According to r²SCAN, tetragonal FePd2Au (P4/mmm) has a DOS near E_F (about ±0.4 eV) of 0.602 states/eV per atom, a spin polarisation near the Fermi level of -57.70 % and a highest spin magnetic moment among all atomic sites of 3.307 μB.

According to r²SCAN, monoclinic PdAu2Sn2Sb2 (C2/m) has a lattice parameter a of 12.83 Å, a b of 4.297 Å, a unit-cell parameter c of 7.021 Å, a calculated density of 9.998 g cm⁻³, a mean nearest-neighbour (NN) spacing of 2.735 Å and a cell angle beta (conventional cell) of 122.6 °.

According to r²SCAN, trigonal Pd25Ge9 (P-3) has a DOS near E_F (about ±0.4 eV) of 0.411 states/eV per atom.

According to HSE12, a monoclinic RhAsP(100) slab (P21) (16.2 Å thick) has a calculated energy gap of 0.37 eV.

According to r²SCAN+D3(BJ), the (11-20) surface of KYO2 (P63/mmc) (5.1 Å film) has a surface energy per unit area of 1.46 J/m^2.

According to HSE06+D3, a sheet of ScSb5Se6Te3 (Cm) (2 layers) has a cleaving energy of 0.30 J/m^2.

At the HSE06 level, a neutral V_Pd center (site 5 of 5) in tetragonal MnPd14Ga (P4/mmm) (pure-element reservoirs, 32-atom supercell) (remark: doubtful: it includes the strain energy of another functional's geometry) shows a formation energy E_f of 1.28 eV.

At the r²SCAN level, a tetragonal Sr2CuO2ClBr(100) slab (I4mm) (9.8 Å thick) shows an E_vac − E_F of 4.26 eV.

According to TASK, a neutral C_i center in monoclinic Sr2AgGe2 (C2/m) (simulation box of 30 atoms) has a DOS near E_F (about ±0.4 eV) of 0.277 states/eV per atom.

According to r²SCAN, the (101) surface of Ca9In4 (I4/m) (14.7 Å film) has an E_vac − E_F of 2.63 eV.

At the r²SCAN+rVV10 level, a monoclinic CoCr2Se4(110) slab (C2/m) (10.2 Å thick) shows a DOS near E_F (about ±0.2 eV) of 0.366 states/eV per atom, a spin polarisation near the Fermi level of 66.19 % and a highest spin magnetic moment among all atomic sites of 3.120 μB.

According to LDA, Cl substituting for N (next to 5 Ti and 1 V) in Ti5VC3N3 (Pm) (1 in 6) has a DOS near E_F (about ±0.4 eV) of 0.367 states/eV per atom.